GaIn6As2PSb4 (space group Cm) / BEEF-vdW (remark: doubtful: it includes the strain energy of another functional's geometry) / energy of mixing from In6GaAs3Sb4 and In6GaP3Sb4 in the Cm structure: -1.516 meV/atom